With DD-PBE0 on HSE06 geometries, we obtain for a fluorine-for-oxygen substitution complexed with a phosphorus-for-silicon substitution (F$_{\mathrm{O}}$–P$_{\mathrm{Si}}$) in alpha-quartz SiO$_{2}$ (space group P3$_{2}$21) (charge +1, spin 1/2, about C1 symmetry, nucleus: F with 1 Si at 1.59 Å, part of the defect, 2.87 Å from the atom with the most spin) (remark: this charge is never the stable one) an isotropic ¹⁹F hyperfine coupling a of 10.9 MHz, an axial ¹⁹F hyperfine coupling b (A∥ = a + 2b) of 2.19 MHz and a net spin on the atom (in its Voronoi cell) of 0.001 electrons.
With HSE, we obtain for a fluorine-for-carbon substitution complexed with a missing silicon atom (F$_{\mathrm{C}}$–v$_{\mathrm{Si}}$) in 4H-SiC (4H polytype, charge +2, spin 3/2, on the hexagonal site of Si and the quasi-cubic site of C, about Cs symmetry, nucleus: F with 2 Si at 1.89 to 1.90 Å, part of the defect, 3.29 Å from the atom with the most spin) (remark: a state with opposed spins is lower; not HSE06's ground state; in a test radical the isotropic part was over 25% off the all-electron value) an isotropic ¹⁹F hyperfine coupling a of 4.88 MHz and an axial ¹⁹F hyperfine coupling b (A∥ = a + 2b) of 4.18 MHz.
Calculations on a fluorine-for-oxygen substitution complexed with a fluorine-for-oxygen substitution (F$_{\mathrm{O}}$–F$_{\mathrm{O}}$) in monoclinic HfO$_{2}$ (charge -1, spin 1/2, on the O site with 3 Hf at a mean 2.08 Å and the O site with 3 Hf at a mean 2.08 Å, about C1 symmetry, nucleus: F with 3 Hf at 2.23 to 2.33 Å, 1 F at 2.28 Å and 2 O at 2.53 to 2.54 Å, part of the defect, 2.23 Å from the atom with the most spin) with HSE (remark: in a test radical the isotropic part was over 25% off the all-electron value) yield an isotropic ¹⁹F hyperfine coupling a of 15.9 MHz and an axial ¹⁹F hyperfine coupling b (A∥ = a + 2b) of 15.2 MHz.